Simulation summary

Compound, System, Method, Remark, Result
clean Si0.5Ge0.5(001)-(2×1) surface, "band of the symmetric B-H stretch of BH2 bonded to Si (one mode per cell) at the reacting site after the step BH3(g) → BH2* + H* (at the two atoms of one dimer (bare Si and bare Si)), in-plane cell area of 2.5 nm²", r2SCAN+rVV10, the product may have lower forms, d_avg of the bonds involved in the stretching mode 1.194 Å; longitudinal Cartesian force constant between the bonded atoms 22.1 eV/Å²
"SiO2 (amorphous, surface OH: 4.1 nm⁻²)", "band of the N-C stretch of CH3 bonded to N (mixed with the N-C stretch of CH2 bonded to C and N; the higher in wavenumber of 2 such; one mode per cell) at the reacting site before the step (O)2Hf(NEtMe)2* + H2O → (O)2Hf(NEtMe)(OH)* + HNEtMe (earlier: Hf(NEtMe)4 binds at O-H and loses NEtMe as HNEtMe, then the grafted group loses NEtMe as HNEtMe to another O-H), in-plane cell area of 1.5 nm²", DFT-PBEsol, "one small patch, and a learned potential made the glass", d_avg of the bonds involved in the stretching mode 1.445 Å
"H-saturated Si(100)-2×1 (two H per dimer, one on each Si)", "band of the C-C stretch of CH2 bonded to C and Si (mixed with the C-C stretch of CH3 bonded to C; rock of CH3 bonded to C; the lower in wavenumber of 2 such; one mode per cell) at the reacting site after the step Si-H* + Si(nPr)Cl3 → Si-Si(nPr)Cl2* + HCl, in-plane cell area of 1.2 nm²", r2SCAN+rVV10, the product may have lower forms, d_avg of the bonds involved in the stretching mode 1.532 Å; longitudinal Cartesian force constant between the bonded atoms 16.7 eV/Å²; share of the assigned vibration in the band 34 %
bare amorphous InGaZnO4, "band of the symmetric Zn-O stretch of O bonded to Al and two Zn (one mode per cell) at the reacting site after the step AlMe2* → AlMe* + Me* (earlier: AlMe3 monomer dissociates at its bond to Me), 1.2 nm² cell", DFT-PBEsol, "one small patch, and a learned potential made the glass; the product may have lower forms", d_avg of the bonds involved in the stretching mode 1.933 Å
β-Si3N4(0001) with 6.0 NH2/nm² and 6.0 NH/nm², "band of the N-H stretch of weakly hydrogen-bonded NH2 bonded to Hf and Si (mixed with the antisymmetric N-H stretch of hydrogen-bonded NH2 bonded to Hf and Si; the higher in wavenumber of 2 such; one mode per cell) at the reacting site after the step N-H* + HfI4 → N-HfI3* + HI, in-plane cell area of 1.5 nm²", r2SCAN+rVV10, the product may have lower forms, d_avg of the bonds involved in the stretching mode 1.016 Å; longitudinal Cartesian force constant between the bonded atoms 39.7 eV/Å²; share of the assigned vibration in the band 54 %; d_HB(H···N) 2.23 Å
(0001)-oriented α-Al2O3 with a hydroxylated surface (15.3 bridging OH sites/nm²), "band of the O-H stretch of hydrogen-bonded OH bonded to two Al and Ti (the lower in wavenumber of 2 such; one mode per cell) at the reacting site after the step O-SiMe3* + TiCl4 → O-TiCl3* + SiMe3Cl (earlier: SiMe3(NMe2) binds at O-H and loses NMe2 as HNMe2), in-plane cell area of 1.4 nm²", rev-vdW-DF2, the product may have lower forms, d_avg of the bonds involved in the stretching mode 0.996 Å
hydroxylated (-111)-oriented monoclinic HfO2 surface with 2.3 × 10¹⁴ terminal and 2.3 × 10¹⁴ bridging OH per cm², "band of the O-H stretch of hydrogen-bonded OH bonded to two Hf (the lower in wavenumber of 2 such; one mode per cell) at the reacting site after the step O-H* + Si(nPr)Cl3 → O-Si(nPr)Cl2* + HCl, in-plane cell area of 1.3 nm²", DFT-PBEsol, the product may have lower forms, d_avg of the bonds involved in the stretching mode 1.022 Å
pristine GaN(10-10), "band of the symmetric C-H stretch of CH3 bonded to N (8 modes per cell) at the reacting site after the step Hf(NMe2)4 → Hf(NMe2)3* + NMe2*, in-plane cell area of 1.0 nm²", DFT-PBEsol, the product may have lower forms, d_avg of the bonds involved in the stretching mode 1.110 Å
"Ru(0001), with a quarter layer of O in hcp hollows (2×2)", "band of the symmetric C-H stretch of CH3 bonded to Ru (one mode per cell) at the reacting site after the step Pt(MeCp)Me3 → Pt(MeCp)Me2* + Me*, in-plane cell area of 1.0 nm²", r2SCAN+rVV10, the product may have lower forms, d_avg of the bonds involved in the stretching mode 1.094 Å; longitudinal Cartesian force constant between the bonded atoms 29.8 eV/Å²
clean Ge(001)-(2×1) surface, "band of the symmetric Ge-H stretch of GeH3 bonded to Ge (one mode per cell) at the reacting site after the step GeH4(g) → GeH3* + H* (at the two atoms of one dimer (bare Ge and bare Ge)), in-plane cell area of 2.6 nm²", r2SCAN+rVV10, the product may have lower forms, d_avg of the bonds involved in the stretching mode 1.530 Å; longitudinal Cartesian force constant between the bonded atoms 15.7 eV/Å²
Cu(111) with no preadsorbed species, "band of the symmetric C-H stretch of CH3 bonded to N (2 modes per cell) at the reacting site after the step SiMe3(NMe2) → SiMe3* + NMe2*, in-plane cell area of 0.9 nm²", rev-vdW-DF2, the product may have lower forms, d_avg of the bonds involved in the stretching mode 1.109 Å
Mo(110) with no preadsorbed species, "band of the C-H stretch of CH bonded to two C and Mo (one mode per cell) at the reacting site before the step C5H5* + H* → CpH (earlier: CpH dissociates at a bond to H), in-plane cell area of 1.1 nm²", DFT-PBEsol, -, d_avg of the bonds involved in the stretching mode 1.091 Å